Relaxed structures from a DFT study of a regular Si-N bond near the interface of Si4O5N2 on Si(001)

They can include metastable forms and reference structures, such as a clean host or a free molecule. Learned potentials proposed many of the starting structures, and made any amorphous part.

A reaction's end (H8N22O55Si154), relaxed in HSE06:
239
Lattice="11.5491 0 0 0 11.5491 0 -0.5436 -0.5228 28.8671" pbc="T T T"
O 10.913 7.263 0.169
O 0.395 11.339 0.343
O 3.303 11.305 0.36
Si 10.303 11.403 0.537
Si 9.302 3.816 0.588
O 5.152 6.016 0.631
Si 2.199 3.551 0.682
Si 4.576 7.524 0.693
Si 4.943 11.234 0.651
Si 5.182 3.277 0.848
Si 9.476 7.427 1.012
Si 2.276 7.571 1.056
Si 1.847 11.338 1.154
Si 9.569 1.774 1.846
O 5.554 8.061 1.878
Si 9.559 9.558 1.985
Si 5.469 5.223 2.069
Si 1.801 5.51 2.061
Si 5.483 1.447 2.154
Si 9.385 5.498 2.243
Si 1.846 1.817 2.26
Si 5.534 9.651 2.318
Si 1.82 9.409 2.411
Si 7.584 1.707 3.284
Si 11.36 1.847 3.439
Si 7.397 5.587 3.439
Si 7.622 9.636 3.412
Si 3.653 5.549 3.54
Si 11.405 5.544 3.453
Si 11.34 9.44 3.542
Si 3.703 1.711 3.658
Si 3.69 9.555 3.769
Si 7.502 7.594 4.725
Si 7.587 -0.08 4.838
Si 7.5 3.634 4.756
Si 11.357 7.483 4.837
Si 11.366 11.435 4.806
Si 3.704 3.673 4.942
Si 11.381 3.691 4.885
Si 3.701 7.502 4.902
Si 3.644 11.437 5.079
Si 5.65 3.66 6.239
Si 9.416 3.687 6.185
Si 1.737 7.522 6.21
Si 5.646 7.544 6.206
Si 9.409 7.519 6.158
Si 5.663 11.414 6.242
Si 9.48 11.432 6.213
Si 1.749 3.672 6.26
Si 1.668 11.424 6.276
Si 9.447 9.467 7.528
Si 1.726 1.77 7.633
Si 5.631 1.754 7.614
Si 9.458 1.781 7.591
Si 1.748 5.617 7.599
Si 5.653 5.616 7.572
Si 9.421 5.617 7.561
Si 1.711 9.464 7.555
Si 5.622 9.471 7.571
Si 3.683 1.743 8.938
Si 3.702 5.625 8.934
Si 11.357 5.623 8.944
Si 3.652 9.487 8.887
Si 7.543 9.481 8.928
Si 11.36 9.477 8.922
Si 7.541 1.749 8.963
Si 11.367 1.77 8.978
Si 7.537 5.622 8.969
Si -0.171 -0.17 10.33
Si 3.663 -0.177 10.3
Si 7.529 -0.169 10.338
Si -0.171 3.688 10.311
Si 3.689 3.669 10.275
Si 7.526 3.673 10.292
Si -0.171 7.579 10.289
Si 3.664 7.589 10.27
Si 7.536 7.575 10.297
Si 9.441 3.638 11.632
Si 1.776 3.654 11.649
Si 5.602 3.676 11.642
Si 9.466 7.603 11.645
Si 5.586 7.656 11.623
Si 1.768 -0.177 11.703
Si 5.569 -0.168 11.678
Si 9.46 -0.161 11.7
Si 1.751 7.555 11.669
Si 9.485 5.609 12.853
Si 5.54 5.688 12.854
Si 5.568 1.752 13.03
Si 1.76 5.583 12.975
Si 1.751 1.752 13.072
Si 9.447 1.756 13.07
Si 1.807 9.457 13.095
Si 5.62 9.517 13.126
Si 9.452 9.489 13.092
Si 7.517 5.769 14.047
Si -0.209 5.437 14.26
Si 3.701 5.667 14.317
Si 7.484 1.719 14.395
Si 3.678 1.808 14.448
Si -0.149 9.418 14.414
Si -0.179 1.709 14.452
Si 3.717 9.453 14.541
Si 7.559 9.622 14.531
Si 7.332 3.857 15.295
Si -0.122 7.36 15.542
Si 7.534 7.538 15.594
Si -0.18 -0.234 15.82
Si 3.737 -0.104 15.828
Si -0.263 3.615 15.843
Si 3.616 3.805 15.754
Si 3.744 7.462 15.879
Si 7.622 -0.015 16.073
Si 9.067 3.858 16.761
Si 5.627 4.439 16.807
Si 9.486 7.073 16.784
Si 1.694 6.871 16.932
Si 1.75 0.186 17.033
H 1.734 1.685 17.027
Si 5.791 6.79 16.958
Si 1.705 4.369 17.067
Si 5.576 -0.039 17.329
N 9.291 5.424 17.43
Si 9.685 -0.037 17.489
O 8.296 2.754 17.779
O 1.394 7.831 18.238
O 5.356 10.116 18.225
N 5.645 1.342 18.445
O 6.036 3.942 18.354
N 9.756 7.634 18.419
O 6.299 6.974 18.514
O 9.476 10.232 18.462
O 10.246 1.111 18.551
Si 6.9 2.59 18.616
O 1.977 3.711 18.554
Si 9.697 6.012 18.962
Si 1.848 -0.051 19.37
Si 9.389 8.941 19.428
O 11.128 5.456 19.477
N 3.559 -0.1 19.631
O 3.422 8.668 19.581
Si 4.426 9.945 19.569
Si 1.816 8.371 19.694
Si 4.539 1.321 19.811
Si 7.151 7.075 19.892
N 1.052 1.488 19.957
Si 1.921 3.041 20.033
N 7.805 8.678 20.03
Si 10.876 1.313 20.052
O 7.411 2.302 20.113
N 8.486 5.934 20.142
N 1.195 9.987 20.056
N 3.491 2.544 20.573
O 1.364 7.102 20.688
Si 0.444 5.709 20.829
O 10.384 9.023 20.758
O 5.41 9.706 20.825
O 7.55 -0.303 20.855
O 10.626 -0.018 20.922
O 10.157 2.478 20.922
H 6.145 6.87 20.936
O 1.327 4.302 20.972
Si 7.01 9.742 21.093
Si -0.087 10.182 21.189
Si 7.044 1.192 21.256
N 5.364 1.171 21.356
H 4.751 4.421 21.359
Si 9.016 5.645 21.747
N 10.752 5.884 22.043
H 2.89 0.572 22.091
Si 3.891 1.645 22.101
O 8.661 4.151 22.23
O 5.148 4.526 22.228
Si 9.261 2.662 22.286
H 5.154 5.471 22.403
O 7.994 1.66 22.472
O 8.084 6.681 22.574
O 7.287 9.248 22.623
O 0.553 10.347 22.679
Si 7.217 7.798 23.338
O 5.628 7.386 23.392
O 10.17 2.424 23.59
O 3.961 2.023 23.681
H 1.271 4.749 23.733
Si 10.955 6.16 23.735
O 10.792 7.741 24.096
Si 1.013 10.869 24.172
H 7.011 4.419 24.315
N 0.849 5.45 24.325
O 2.513 -0.077 24.38
O 3.23 8.069 24.366
O 9.637 5.535 24.463
O 0.047 0.523 24.631
Si 4.706 7.495 24.728
Si 3.586 1.02 24.936
N 7.819 7.738 24.937
Si 10.489 1.642 24.962
N 0.883 9.466 25.142
N 7.1 4.941 25.177
Si 8.374 6.073 25.326
O 4.907 0.236 25.448
O 4.603 6.016 25.412
Si 10.909 8.74 25.371
O 9.787 9.891 25.484
O 9.217 0.897 25.631
Si 2.195 8.477 25.569
N 5.375 8.608 25.851
O 11.017 2.746 26.005
Si 1.343 5.524 25.977
Si 7.056 8.819 26.061
N 7.271 10.539 26.061
O 3.044 1.931 26.159
Si 5.738 5.127 26.191
O 1.809 7.05 26.234
Si 8.901 10.999 26.283
O 2.469 4.444 26.403
Si 5.922 -0.101 26.682
O 10.896 7.888 26.738
O 2.955 9.346 26.685
N 5.096 3.661 26.822
N 8.87 6.145 26.947
Si 3.403 3.272 27.03
N -0.003 5.228 27.017
Si 4.449 9.083 27.206
O 6.466 1.281 27.329
Si -0.401 3.59 27.367
O 6.304 6.005 27.445
Si 10.459 6.487 27.434
O 7.453 8.359 27.571
N 5.092 10.52 27.911
O 9.224 11.002 27.875
Si 6.067 2.735 27.955
Si 7.633 6.776 27.959
O 0.707 2.827 28.247
O 9.87 3.569 28.321
O 4.378 7.879 28.262
O 7.421 3.407 28.524
H 1.213 7.276 28.565
N 3.184 2.983 28.748

A reaction's end (H8N22O55Si154), relaxed in HSE06:
239
Lattice="11.5491 0 0 0 11.5491 0 -0.5436 -0.5228 28.8671" pbc="T T T"
O 10.925 7.269 0.193
O 0.401 11.352 0.344
O 3.31 11.323 0.369
Si 10.31 11.415 0.549
Si 9.312 3.826 0.576
O 5.148 6.034 0.625
Si 2.202 3.56 0.678
Si 4.575 7.543 0.699
Si 4.95 11.256 0.66
Si 5.188 3.287 0.847
Si 9.484 7.444 1.027
Si 2.278 7.587 1.064
Si 1.852 11.353 1.158
Si 9.579 1.789 1.844
O 5.564 8.074 1.878
Si 9.572 9.574 1.993
Si 5.474 5.238 2.059
Si 1.81 5.521 2.056
Si 5.495 1.464 2.159
Si 9.398 5.505 2.236
Si 1.853 1.832 2.26
Si 5.547 9.666 2.316
Si 1.828 9.427 2.417
Si 7.599 1.722 3.28
Si 11.369 1.863 3.437
Si 7.407 5.598 3.424
Si 11.415 5.557 3.446
Si 7.634 9.652 3.41
Si 3.663 5.564 3.532
Si 11.351 9.456 3.547
Si 3.712 1.729 3.655
Si 3.704 9.572 3.768
Si 7.515 3.651 4.743
Si 7.519 7.605 4.711
Si 7.603 -0.063 4.832
Si 11.371 7.495 4.831
Si 11.379 11.453 4.805
Si 3.718 3.691 4.935
Si 11.393 3.707 4.878
Si 3.716 7.516 4.894
Si 3.661 11.456 5.077
Si 9.422 7.532 6.148
Si 9.494 -0.1 6.209
Si 1.762 3.69 6.245
Si 5.669 3.679 6.222
Si 9.428 3.704 6.173
Si 1.752 7.535 6.2
Si 5.665 7.557 6.191
Si 5.684 11.435 6.234
Si 1.684 -0.108 6.271
Si 9.436 5.63 7.55
Si 1.73 9.477 7.543
Si 9.463 9.481 7.516
Si 1.74 1.793 7.619
Si 5.659 1.781 7.597
Si 9.474 1.801 7.581
Si 1.763 5.63 7.587
Si 5.675 5.631 7.557
Si 5.647 9.485 7.552
Si 3.707 1.776 8.903
Si 3.723 5.637 8.91
Si 11.371 5.635 8.93
Si 3.68 9.502 8.863
Si 7.561 9.494 8.917
Si 11.377 9.491 8.905
Si -0.166 1.792 8.966
Si 7.562 1.773 8.956
Si 7.555 5.635 8.959
Si 3.694 -0.143 10.246
Si 3.693 7.599 10.239
Si -0.152 -0.152 10.306
Si 7.547 -0.151 10.319
Si -0.156 3.707 10.305
Si 3.715 3.688 10.256
Si 7.552 3.694 10.293
Si -0.156 7.592 10.269
Si 7.557 7.586 10.286
Si 1.811 -0.14 11.642
Si 5.577 -0.144 11.642
Si 1.803 3.674 11.626
Si 5.622 3.681 11.633
Si 9.465 3.662 11.643
Si 1.779 7.577 11.625
Si 9.488 7.621 11.633
Si 5.605 7.651 11.607
Si 9.479 -0.144 11.676
Si 1.813 5.613 12.937
Si 9.527 5.641 12.865
Si 5.566 5.684 12.855
Si 1.784 1.767 13.036
Si 5.592 1.757 13.022
Si 1.858 9.496 13.012
Si 9.462 1.763 13.058
Si 5.609 9.533 13.067
Si 9.464 9.51 13.07
Si 7.536 5.779 14.061
Si -0.122 5.492 14.251
Si 3.723 5.668 14.318
Si -0.078 9.511 14.317
Si -0.143 1.732 14.409
Si 7.503 1.719 14.395
Si 3.694 1.807 14.434
Si 3.724 9.435 14.504
Si 7.523 9.663 14.458
Si 7.376 3.852 15.337
H 9.444 5.481 15.492
Si 0.021 7.505 15.47
Si 7.508 7.623 15.549
Si 3.607 3.8 15.746
Si -0.164 -0.197 15.776
Si 3.712 -0.132 15.785
Si -0.269 3.603 15.822
Si 3.777 7.457 15.889
Si 7.602 -0.054 16.056
O 9.516 5.648 16.444
Si 9.567 7.335 16.617
Si 5.631 4.416 16.776
Si 9.026 3.575 16.927
Si 1.727 6.863 16.949
Si 1.75 0.159 17.03
Si 5.831 6.771 16.971
H 1.773 1.657 17.065
Si 1.687 4.341 17.066
Si 5.522 -0.132 17.292
Si 9.675 -0.161 17.432
O 8.05 2.23 17.497
O 5.298 10.03 18.193
O 6.04 3.824 18.28
N 9.606 7.38 18.328
O 1.405 7.753 18.296
O 9.642 9.991 18.287
N 5.522 1.233 18.422
N 9.171 4.307 18.447
Si 6.795 2.407 18.512
O 6.333 6.885 18.536
O 10.162 0.967 18.558
O 1.922 3.675 18.56
Si 9.656 5.813 19.049
H 8.934 3.715 19.233
Si 9.412 8.779 19.345
Si 1.818 -0.121 19.368
O -0.353 5.603 19.514
O 3.446 8.595 19.625
Si 4.421 9.888 19.575
N 3.519 -0.183 19.655
Si 1.844 8.307 19.743
Si 4.467 1.252 19.802
N 0.993 1.418 19.945
Si 7.16 7.091 19.92
N 7.812 8.701 19.941
Si 10.823 1.202 20.043
O 7.373 2.256 20.016
Si 1.861 2.991 20.035
N 1.197 9.918 20.063
N 8.523 6.061 20.289
N 3.419 2.462 20.573
O 10.417 8.883 20.668
O 7.566 -0.298 20.821
O 1.432 7.076 20.788
O 5.447 9.699 20.807
O 10.579 -0.138 20.904
O 10.101 2.376 20.908
Si 0.471 5.71 20.888
O 1.286 4.251 20.992
H 6.155 6.944 20.977
Si 7.051 9.739 21.05
Si 7.016 1.184 21.203
Si -0.105 10.079 21.168
N 5.338 1.148 21.326
Si 9.036 5.67 21.845
H 2.906 0.466 22.113
Si 3.855 1.579 22.081
N 10.777 5.873 22.108
O 8.679 4.138 22.213
Si 9.234 2.634 22.278
O 7.924 1.687 22.438
O 7.368 9.226 22.569
O 8.068 6.623 22.718
O 0.522 10.285 22.67
O 5.626 7.48 23.407
Si 7.219 7.824 23.365
O 3.936 2.023 23.648
O 10.13 2.399 23.586
H 1.299 4.768 23.773
Si 10.976 6.161 23.789
O 10.784 7.741 24.137
Si 0.995 10.852 24.151
O 2.49 -0.071 24.376
H 7.072 4.396 24.374
N 0.88 5.47 24.365
O 3.221 8.089 24.388
O 9.659 5.528 24.516
O 0.026 0.512 24.59
Si 4.705 7.528 24.735
Si 3.568 1.028 24.924
Si 10.49 1.638 24.96
N 7.817 7.772 24.971
N 7.116 4.962 25.208
N 0.876 9.475 25.155
Si 8.383 6.106 25.344
O 4.894 0.256 25.443
O 4.618 6.039 25.406
Si 10.906 8.752 25.402
O 9.784 9.902 25.509
Si 2.192 8.498 25.592
O 9.225 0.91 25.658
N 5.366 8.633 25.873
O 11.046 2.752 25.981
Si 1.359 5.549 26.015
O 3.041 1.962 26.137
Si 7.046 8.843 26.09
N 7.266 10.562 26.069
Si 5.743 5.156 26.205
O 1.82 7.074 26.275
Si 8.896 11.012 26.302
O 2.486 4.472 26.434
Si 5.914 -0.076 26.68
O 2.946 9.383 26.699
N 5.102 3.683 26.824
O 10.908 7.908 26.774
Si 3.412 3.285 27.034
N -0.001 5.239 27.032
N 8.873 6.18 26.969
Si 4.44 9.113 27.22
O 6.466 1.307 27.316
Si -0.395 3.593 27.353
O 6.304 6.037 27.458
Si 10.464 6.502 27.457
O 7.442 8.391 27.602
N 5.089 10.551 27.916
O 9.215 11.01 27.893
Si 6.071 2.756 27.956
Si 7.634 6.806 27.98
O 0.709 2.835 28.243
O 9.861 3.549 28.283
O 4.365 7.91 28.275
O 7.419 3.429 28.532
H 1.218 7.3 28.575
N 3.189 2.981 28.746
